When cubic BeSe(100)/cubic MgS(100) is calculated with r2SCAN+rVV10 with HSE06 band edges, the valence offset (film less substrate) is 0.957 eV and the conduction offset (film less substrate) is 0.458 eV. When hexagonal Zr₂N₂S(0001)/hexagonal YCuO₂(112̄0) is calculated with r2SCAN+rVV10 with HSE06 band edges, the valence offset (film less substrate) is 1.22 eV and the conduction offset (film less substrate) is -1.28 eV. When cubic MgO(100)/tetragonal InGaP₂(001) [zincblende (100)], fit 2 is calculated with r2SCAN+rVV10 with HSE06 band edges, the valence offset (film less substrate) is -2.54 eV and the conduction offset (film less substrate) is 2.37 eV. When orthorhombic CaBr₂(010)/hexagonal MoSe₂(0001) is calculated with r2SCAN+rVV10 with HSE06 band edges, the valence offset (film less substrate) is -2.54 eV and the conduction offset (film less substrate) is 1.94 eV. When Pnma CsPbBr3(010) on Fm-3m NaBr(100) is calculated with r2SCAN+rVV10 with HSE06 band edges, the valence offset (film less substrate) is 1.51 eV and the conduction offset (film less substrate) is -2.16 eV. We ran r2SCAN+rVV10 with HSE06 band edges on hexagonal MgTe(101̄0)/hexagonal CdSe(112̄0) and found that its valence offset (film less substrate) is -0.0148 eV and its conduction offset (film less substrate) is 1.64 eV. We ran r2SCAN+rVV10 with HSE06 band edges on hexagonal Al₅C₃N(0001)/cubic Si(111) and found that its valence offset (film less substrate) is -0.841 eV and its conduction offset (film less substrate) is 0.344 eV. We ran r2SCAN+rVV10 with HSE06 band edges on orthorhombic MoO₃(100)/cubic AlSb(110) and found that its valence offset (film less substrate) is -2.09 eV and its conduction offset (film less substrate) is -0.439 eV. We ran r2SCAN+rVV10 with HSE06 band edges on tetragonal Ga₂AsP(112) [zincblende (110)]/tetragonal HfSiO₄(101) and found that its valence offset (film less substrate) is 2.34 eV and its conduction offset (film less substrate) is -3.19 eV. When orthorhombic NaMgF₃(010)/hexagonal ZnO(112̄0) is calculated with r2SCAN+rVV10 with HSE06 band edges, the valence offset (film less substrate) is -3.52 eV and the conduction offset (film less substrate) is 3.57 eV. We ran r2SCAN+rVV10 with HSE06 band edges on cubic ZnAl₂S₄(110)/cubic BeTe(110) and found that its valence offset (film less substrate) is -2.21 eV and its conduction offset (film less substrate) is -1.18 eV. When rhombohedral TeO₃(011̄2)/orthorhombic FeP₂(010) is calculated with r2SCAN+rVV10 with HSE06 band edges, the valence offset (film less substrate) is -1.22 eV and the conduction offset (film less substrate) is 0.311 eV.